Crystal, System, Method, Remark, Transition level below conduction band (0/-1) [eV], Transition level above valence band (0/-1) [eV]
interstitial O in amorphous InGaZnO4 (cooled at 3 K/ps), "at a site where it rests at charge 0 as a peroxide ion, with O bonded to Ga at 1.98 Å, In at 2.39 Å, In at 2.48 Å, and O bonded to Zn at 2.09 Å, Zn at 2.12 Å, Ga at 2.13 Å", HISS, "a learned potential made the glass; not checked against measurements, and a related check on crystals missed; a single hole may be bound too weakly; one site in one model", 0.66, 2.93